DFT results

Formula  Functional  Remark  Reaction energy (each species adsorbed separately) [eV]
the reaction Al(N(CH3)2)(CH3)2* → Al(CH3)2* + N(CH3)2* on Mo(110)  r2SCAN+rVV10//rev-vdW-DF2  this method puts whole depositions too far uphill  0.01